Crystal  Space group  System  Functional  Strain component in the direction normal to (001) [%]
layered perovskite SRO214  -  (001) in-plane biaxial strain of -0.8%  PBE  0.529
WGeSi  I4mm  +1% biaxial strain in the (001) plane  PBE  -0.407